Calculated properties

compound & case & functional & remark & NQCC C_Q for ²H [MHz] & asymmetry η_Q of the quadrupole coupling tensor \\
\hline
amorphous InGaZnO4 (cooled at 270 K/ps) & H atom (neighbours In at 1.76 Å (which has 5 O); nearest O at 2.50 and 2.73 Å) at interstitial H (charge -1; as H on metal; nearest metals In at 1.8 Å, In at 2.8 Å, Zn at 3.1 Å, Ga at 3.1 Å and Zn at 3.3 Å) & HSE06 on r2SCAN geometries & such values missed their lab check, which had only other elements; a learned potential made the glass; usually not the lowest form at this charge & 0.056 & 0.04 \\
amorphous mixed oxide of indium, gallium and zinc in the atomic proportions 2:1:1 & H atom (of a hydroxyl; nearest O at 0.979 and 1.69 Å; its O has Zn at 1.91 Å (which has 4 O), Zn at 2.00 Å (3 O)) at interstitial H (charge -1; as a hydroxyl; nearest metals Zn at 2.5 Å, Zn at 2.6 Å, In at 2.6 Å, In at 2.8 Å and Ga at 2.8 Å) & HSE06 on r2SCAN geometries & such values missed their lab check, which had only other elements; a learned potential made the glass; metals trap two of the electrons, and in HSE06 such forms are almost never as stable as charge +1; includes a lasting rearrangement of the glass & 0.239 & 0.08 \\